Crystal & Space group & System & Functional & Work function [eV] \\
\hline
Ba2Bi3 & Immm & (011) surface & r2SCAN+rVV10 & 3.29 \\
(2 2 1)-oriented CoOs$_{3}$ surface & Pm$\bar{3}$m & nonmagnetic calculation & r2SCAN & 4.88 \\
(01$\bar{1}$5)-oriented Hg$_{2}$In$_{2}$Te surface & R$\bar{3}$m & - & r2SCAN+rVV10 & 4.10 \\
(0 1 0)-oriented TbMn$_{4}$Si$_{2}$ surface & Cmmm & - & r2SCAN & 3.05 \\
(0001)-oriented YB surface & R$\bar{3}$m & - & r2SCAN+D4 & 3.83 \\
VB3 & C2/m & (40-1) surface & r2SCAN & 4.77 \\
Ce5Ti2O12 & C2/m & (11-2) surface & r2SCAN & 3.01 \\
(1 0 2)-oriented MnCo$_{2}$Ga$_{4}$ surface & P4/mmm & - & r2SCAN & 4.55 \\